[r2SCAN on HSE06 geometries] α-Al2O3, Mo_Al defect, charge +2, spin 1/2, about C1 symmetry, nucleus: O with 3 Al at 1.89 to 2.07 Å and 1 Mo at 2.02 Å, 2.02 Å from the atom with the most spin: quadrupolar coupling constant χ of oxygen-17 = 2.97 MHz, ∫(ρ↑ − ρ↓) dV over the atom's Voronoi cell = 0.043 electrons
[PBEsol on HSE06 geometries] HfO2 (space group Pca21, #29), Mg_Hf–Si_Hf pair, charge -3, spin 1/2, about C1 symmetry, nucleus: O with 1 Si at 1.68 Å and 2 Hf at 2.17 to 2.21 Å, 1.68 Å from the atom with the most spin (remark: the electron may be partly the host's own; the sign means little, as η is near 1): quadrupolar coupling constant χ of oxygen-17 = 2.85 MHz
[r2SCAN on HSE06 geometries] HfZrO4 (space group Pc, #7), Al_Hf–Ti_Hf pair, polar orthorhombic phase, Hf and Zr in alternate (001) planes, charge 0, spin 1/2, about C1 symmetry, nucleus: O with 1 Ti at 1.84 Å, 1 Zr at 2.26 Å and 1 Hf at 2.37 Å, 2.77 Å from the atom with the most spin (remark: a lower, rearranged state exists): quadrupolar coupling constant χ of oxygen-17 = 1.70 MHz, ∫(ρ↑ − ρ↓) dV over the atom's Voronoi cell = 0.039 electrons
[r2SCAN on HSE06 geometries] monoclinic ZrO2 (space group P21/c), Rh on Zr's site, charge +1, spin 1, about C1 symmetry, nucleus: O with 1 Rh at 2.14 Å and 3 Zr at 2.17 to 2.45 Å, 2.14 Å from the atom with the most spin: quadrupolar coupling constant χ of oxygen-17 = -4.25 MHz, ∫(ρ↑ − ρ↓) dV over the atom's Voronoi cell = 0.033 electrons